Calculations on orthorhombic Sr6SiGeO2 [Pmn21, no. 31] with LAK (remark: doubtful: it includes the strain energy of another functional's geometry) yield a mixing enthalpy with respect to Pnma Sr3SiO and Pnma Sr3GeO of 0.140 meV/atom.